According to r2SCAN+rVV10, a surface Al atom (bonded to 9 Al, and to O of the adsorbate; 0.1 Å above the adsorbate-free surface's top heavy atom; one of 3 alike) beside adsorbed atomic O on clean Al(111) (adsorbate coverage of 0.91 per nm²) has a smallest bond length d(Al–Al) of 2.77 Å, a largest bonded Al–Al distance of 2.91 Å and a bond length between surface Al and adsorbate O of 1.84 Å.